First-principles data

formula	symmetry	case	functional	remark	IP [eV]
KCaCO3F	-	(11-20) film, about 8 Å thick, with Se for the outermost O	HSE06	-	5.70
Cd3SeTe2	Imm2	(010) surface, 20.6 Å film	PBE	-	5.33
Sb3 Sc1 Se1 Te5	Cm	2D sheet, N = 2 layers	PBE+D3(BJ)	doubtful	4.42
InAl2AsSb2	Cm	(010) surface, 4.4 Å film	PBE	-	5.13
B1 N1	-	2D sheet	PBEsol+D3(BJ)	-	5.89
ordered Cd0.5Hg0.5Te	-	(11-20) surface slab, ~7 Å thick ({110} of the parent cubic lattice), outermost Te replaced by S	AM05	-	5.52
Al2SbP	R3m	(11-20) surface, 8.2 Å film	PBE+D2	-	5.14
As1 Sb1 (11-20)	R3m	slab thickness = 6.1 Å	r²SCAN	-	5.07